Computed values

According to ωB97M-V/SMD//B3LYP-D4 with 12 explicit outer waters plus a DLPNO-CCSD(T) correction found without them, the aqueous equilibrium [Co(C2H8N2)(H2O)4]³⁺ ⇌ [Co(C2H8N2)(OH)(H2O)3]²⁺ + H⁺ (ligand, in any protonation state: ethylenediamine) (remark: the same calculation in ωB97M-V/SMD missed its lab check; the method's mean absolute error on like measurements is 1.9 log units) has an acid dissociation constant (pKa) at 25 °C of 2.1.
At the r2SCAN-D4/SMD//B3LYP-D4 with no outer waters and a literature proton hydration energy level, H⁺ release from [Ce(H₃SiO₄)(H₂O)₇]³⁺ to form [Ce(H₃SiO₄)(OH)(H₂O)₆]²⁺ in aqueous solution (ligand, in any protonation state: silicate) (remark: the same calculation in ωB97M-V/SMD missed its lab check; the method's mean absolute error on like measurements is 4.0 log units) shows an acid dissociation constant (pKa) at 25 °C of -2.9.